Computed values

- TiMoTe4 (P-3m1), -3% biaxial strain in the (0001) plane: rev-vdW-DF2 cell volume per atom 25.2 Å3/atom
- Mn2AuAl (Pmmm), +0.75% biaxial strain in the (001) plane: DFT-PBEsol net magnetization 1.51 μB/atom
- wurtzite CdS (P63mc), +0.75% biaxial strain in the (0001) plane: Stillinger-Weber (force field) strain energy per atom 1.197 meV/atom, average in-plane normal stress (+ tensile, − compressive) 1.016 GPa
- WCoSi (Pnma): DFT-PBE mass per unit volume 11.87 g/cm³, mean nearest-neighbour distance 2.357 Å, lattice parameter a 6.060 Å, b lattice parameter 3.619 Å, unit-cell edge length c 6.912 Å, average of the 4 shortest interatomic distances from the Co site 2.280 Å